Computed values

Interstitial Fe next to interstitial H in diamond cubic Si [Fd-3m] (net spin 2 μB at charge +1 and 3 μB at charge 0, in a metastable form at charge +1) was studied in HISS (remark: such barriers missed their lab check, and real ones can be far lower), where its Marcus electron-capture barrier, q = +1 equals 1.85 eV, its classical hole capture barrier at charge 0 from the configuration coordinate diagram equals 0.25 eV and its Marcus barrier for valence-band hole capture by the 0 charge state equals 0.15 eV.

Within optB88-vdW//r2SCAN+rVV10, MoO2Cl2 adsorbed on a full inhibitor layer of butanal (bound by butanal → C4H7O* + ½ H2; 3.8 per nm²), less one molecule per cell, on clean Ru(0001) (surface cell area 1.57 nm²) (remark: not checked against measurements) is found to have a molecular adsorption energy (negative if bound) of -2.78 eV.

Within CCSD(T)//ωB97X-D3(BJ), the gas-phase dissociative ionization e⁻ + BH2(NHMe) → BH(NHMe)⁺ + H + 2 e⁻ (remark: not checked against measurements) is found to have a minimum energy thermochemically required for the reaction at 0 K of 11.15 eV.

Ru replacing Ni at the (110) twin boundary in NiSi with the MnP structure (solute concentration at the boundary of 1 atom/0.68 nm²) was studied in r2SCAN (remark: not checked against measurements), where its ΔE_seg for the lowest-energy segregation site, bulk NiSi substitutional reference (negative = attractive) equals -0.13 eV.

Within LAK on r2SCAN geometries, interstitial H (charge 0; as H on metal; nearest metals Ga at 1.8 Å, Ga at 2.5 Å, Zn at 2.7 Å, Zn at 3.1 Å and Zn at 3.3 Å) in amorphous In-Ga-Zn-O (In:Ga:Zn = 1:3:6) (remark: not checked against measurements; a learned potential made the glass; this form is never the stable one in HSE06) is found to have an overall ESR hyperfine broadening from In, Ga and H nuclei (standard deviation σ) of 19.5 mT, an overall ESR hyperfine broadening from In, Ga and H nuclei (standard deviation σ, single dominant nucleus excluded) of 11.9 mT and a PR_spin (fraction of cell, ≈150 atoms) of 0.046.

the gas-phase reaction SbH2(OSiMe3) → SbH2 + OSiMe3 was studied in a collision-limit estimate on ωB97M-V//PBE0-D3(BJ) (remark: not checked against measurements), where its log10(k∞,max/s⁻¹) at 200 °C equals -18.2, its log10(k∞,max/s⁻¹) at 300 °C equals -11.8 and its log10(k∞,max/s⁻¹) at 400 °C equals -7.3.

O-site F in amorphous In-Zn mixed oxide ([In]:[Zn] = 1:2) (averaged over sites, Fermi level at E_C, chemical potentials from ½F₂ and ½O₂) was studied in r2SCAN (remark: a learned potential made the glass; not checked against measurements; the sites that gave a value needn't be typical; some sites trap no further electrons; some of its traps are shallow in r2SCAN, and may ionise in a larger cell), where its defect formation energy E^f[X^q] for q = -1 equals 0.82 eV.

Within r2SCAN+rVV10, the reaction Ta-O + NH3 → Ta-NH2 + H-O of one molecule with one Ta-O bond in amorphous Ta2O5 (at one 1.92 Å bond picked for a low product, with the attacked Ta bonded to 5 O, and the leaving O to 2 Ta at an angle of 153° to the bond, at the transition state) (remark: a learned potential made the glass; the attacked bond doesn't fully break) is found to have a Bader charge on Ta at the site of attack of 2.97 e, a q_Bader(leaving O) of -1.25 e, an AIM charge on the nitrogen atom from the reactant molecule of -1.40 e and a q_Bader(transferred H) of 0.60 e.

the elementary step Ta(CH₃O)₂* + * → Ta(CH₃O)* + CH₃O* on Si-terminated TaSi₂(10-12) was studied in rev-vdW-DF2, where its d(Ta–O) at the transition state for the bond being cleaved equals 2.93 angstrom, its imaginary frequency of the transition state (magnitude, rigid slab) equals 20 cm-1, its Bader charge on the adsorbate in the transition state (net) equals 0.00 e and its ΔE_ZPE‡ for the forward reaction equals -0.01 eV.

Within HISS, the N_O defect in melt-quenched amorphous InGaZnO₄ (quench rate: 270 K/ps) (O site with initial bond lengths O–Ga = 1.87 and 1.92 Å, O–In = 2.18 Å, O–Zn = 2.22 Å) (remark: a learned potential made the glass; not checked against measurements, and a related check on crystals missed; one site in one model; may include the glass's own relaxation) is found to have an E_c − ε(-1/+1) of 1.32 eV and an ε(-1/+1) − E_v of 1.86 eV.

Within LAK on r2SCAN geometries, an O atom (bonded to 4 In; 2.90 Å from the defect) at an O vacancy (charge 0; the missing O was bonded to 2 In and 1 Ga; nearest metals In at 1.6 Å, In at 1.8 Å, In at 2.7 Å, Ga at 2.8 Å and Ga at 3.4 Å) in amorphous In-Ga-Zn-O (In:Ga:Zn = 2:1:1) (remark: such values missed their lab check; a learned potential made the glass) is found to have a ¹⁷O C_Q of 3.41 MHz.

Within ωB97M-V//r2SCAN+rVV10, the reaction O-H* + HfCp2Cl2 → O-Hf(C5H5)2Cl* + HCl (HfCp2Cl2 = dichlorobis(cyclopentadienyl)hafnium) on SiOCH model surface of methylated a-SiO₂ (2.8 Si-CH₃/nm², 1.4 OH/nm²) (surface cell area 1.45 nm²) (remark: not checked against measurements; one patch of a glass that a learned potential made; the slab may have a lower form) is found to have a ΔE_r for forming the adsorbed products from the non-interacting reactants of -0.69 eV, an E(separated products) − E(separated reactants) of -0.26 eV, a ΔE_r for non-interacting reactants going to non-interacting products, with the surface annealed of -0.37 eV and a desorption energy E_des of the gas-phase product of 0.43 eV.

Within ωB97X-D3(BJ), gaseous Ni(CO)3(PH3) (name: tricarbonyl(phosphine)nickel) is found to have a Hirshfeld charge of the nickel atom of -0.11 e, a Hirshfeld charge on each CO ligand of -0.02 e and a q_Hirshfeld(PH3) of 0.18 e.

Within r2SCAN, wurtzite AlN doped with 8.33% In on the cation sites, with the dopants aligned in continuous columns along the c axis (zero stress, Al₄₄In₄N₄₈ supercell, lowest-energy unconstrained polarization switching path found for 48 formula units) (remark: not checked against measurements) is found to have an energy barrier for polarization reversal of 88.9 meV per formula unit.

The reaction Sn (adatom) + Ga (top layer) → Sn (top layer) + Ga (adatom) (an adatom's exchange into the top layer) on clean GaAs(110) (1.35 nm² cell) was studied in transition-state theory on RPBE//r2SCAN+rVV10 (remark: not checked against measurements), where its base-10 logarithm of the barrier-crossing rate constant in s⁻¹ at 400 °C equals 5.9, its base-10 logarithm of the barrier-crossing rate constant in s⁻¹ at 550 °C equals 7.2 and its base-10 logarithm of the barrier-crossing rate constant in s⁻¹ at 700 °C equals 8.1.

Within ωB97X-D3(BJ), gaseous TiHF3⁻ (doublet, anion of: trifluorohydridotitanium) is found to have an E_ZPE of 0.291 eV, a lowest harmonic vibrational wavenumber of 107 cm-1 and a max. harmonic vib. freq. of 1519 cm-1.

the aqueous cleavage of the Si-F bond of Si(OSiH3)3-F (a cluster model of fluorinated SiO2) by water (helped by NH4⁺) (plus 3 explicit H2O, etchant conc. 1 M, proceeding associatively on a path other than the lowest found) was studied in PBE0-D3(BJ)/SMD//B3LYP-D4 (remark: this method missed its lab check), where its Gibbs energy of activation at 25 °C taken as the largest increase from the reactants or any preceding minimum equals 88.1 kJ/mol.

Within B2GP-PLYP-D3(BJ)//ωB97X-D3(BJ), the gas-phase dissociation Ta(NtBu)H2 → Ta(NtBu)H + H (remark: not checked against measurements; a ground state's spin is unsure; lacks the spin-orbit correction) is found to have a bond dissociation energy at 0 K of 3.30 eV.

Within r2SCAN+rVV10, a surface N atom (bonded to 5 Ta, and to Si of the adsorbate; 0.6 Å below the adsorbate-free surface's top heavy atom) beside intact adsorbed SiH4 on distorted cubic TaN(100) without adsorbates (0.65 nm⁻² coverage) (remark: the thin slab distorts; the surface is metastable, as it has a lower form; at best metastable, as a reacted form is lower) is found to have a smallest bond length d(N–Ta) of 2.25 angstrom, a d_max(N–Ta) of 2.48 angstrom and an interatomic distance of the N-Si bond (substrate to adsorbate) of 1.74 angstrom.

NH-covered W(110) (supercell area of 1.14 nm²) was studied in rev-vdW-DF2, where its E_f per adsorbate at 0.9 nm⁻² (average, referenced to NH₃(g) and H₂(g)) equals -1.60 eV, its E_f per adsorbate at 3.5 nm⁻² (average, referenced to NH₃(g) and H₂(g)) equals -1.62 eV, its E_f per adsorbate at 5.3 nm⁻² (average, referenced to NH₃(g) and H₂(g)) equals -1.60 eV, its E_f per adsorbate at 7.0 nm⁻² (average, referenced to NH₃(g) and H₂(g)) equals -1.54 eV, its E_f per adsorbate at 8.8 nm⁻² (average, referenced to NH₃(g) and H₂(g)) equals -1.49 eV and its E_f per adsorbate at 10.5 nm⁻² (average, referenced to NH₃(g) and H₂(g)) equals -1.44 eV.

the reaction SiN(C(CH3)(NCH3))(CH3)* → Me-amd* + Si* on Si-terminated MnP-type RhSi(011) (axes b < a < c) (Me-amd: N,N'-dimethylacetamidinate) was studied in r2SCAN+rVV10//rev-vdW-DF2 (remark: not checked against measurements), where its reaction energy with each species adsorbed separately equals 0.17 eV.

Interstitial hydrogen adjacent to a magnesium-on-silicon substitution in beta-trisilicon tetranitride (charge -1, C1 symmetry, local vibrational mode: the 3rd highest of 3 found about its light atoms, mostly of atoms other than the defect's H, in a phonon gap) was studied in PBEsol at r2SCAN's lattice (remark: its lab check passed, but had no case like this; further local modes may be missing; may lie within the host's longitudinal optical band), where its mode frequency (harmonic) equals 760 cm-1.

Within PBE0-D3(BJ)/SMD//B3LYP-D4 with 12 explicit outer waters, the inner-sphere complexation of [VO(H₂O)₅]²⁺ with Cl⁻ in water to give [VOCl(H₂O)₄]⁺ and H₂O (remark: the same calculation in ωB97M-V/SMD missed its lab check; the method's mean absolute error on like measurements is 2.2 log units; a structure keeps a stray imaginary mode) is found to have a log K for binding at 25 °C of -0.3.

Within r2SCAN, O interstitial in 3:2:1 (In:Ga:Zn) amorphous In-Ga-Zn oxide (at a site where it rests at charge 0 as a peroxide ion, with O bonded to Ga at 1.91 Å, In at 2.16 Å, and O bonded to Zn at 1.98 Å, Ga at 2.01 Å) (remark: a learned potential made the glass; not checked against measurements, and a related check on crystals missed; one site in one model) is found to have an ε(-2/0) − E_v of 0.61 eV.